Calculated properties

W(110) with a (2×1) half-layer of O in threefold hollows, band of the antisymmetric W-O stretch of O bonded to Si and three W (the lower in wavenumber of 2 such; one mode per cell) at the reacting site after the step SiMe3(NMe2) → SiMe3* + NMe2*, lateral cell size 1.1 nm² | rev-vdW-DF2 (remark: not checked against measurements; the product may have lower forms) | IR intensity per cell from the dynamic dipole normal to the surface: 0.1 km/mol
the reaction N2H4* → 2 NH2* on Ru(0001) precovered with 1.3 cod per nm², 1.59 nm² cell, cod: 1,5-cyclooctadiene | RPBE//rev-vdW-DF2 (remark: the clean surface's cell may differ in width) | transition-state energy relative to that on the clean surface, both referenced to the gas phase: 0.35 eV